Simulation summary

a mean-field microkinetic model on RPBE//rev-vdW-DF2 (worse than guessing on published processes) run on Si-terminated TiSi2(111) surface (C54 structure) dosed in turn with Ti(C6H6)2, SiH4 and H2 during thermal ALD of TiSi2, doses: 10 Pa for 2 s then 100 Pa for 10 s then 100 Pa for 10 s, with 5 s purges (remark: this model missed its lab check; the model has no sink for the precursor's carbon, so any that stays limits growth; saturation is unsure, as dense layers rebuild the surface; no growth of TiSi2; that may be false, as this functional puts deposition too far uphill) finished: net growth per cycle (GPC) of Si at 400 °C = 0.00 atoms/nm², net growth per cycle (GPC) of Ti at 400 °C = 0.00 atoms/nm²